Simulation summary

compound; case; functional; remark; calculated doping-induced change in the separation of the host-like conduction and valence band edges [eV]
InSb (F-43m) at a substitutional Si doping level of 9.0×10²⁰ cm⁻³ (Sb-site dopant fraction x = 6.25%); periodically repeated neutral impurity, at the pure host's r2SCAN+rVV10 lattice constants, SOC not included; HSE06 on r2SCAN geometries; this method missed its lab check; -0.027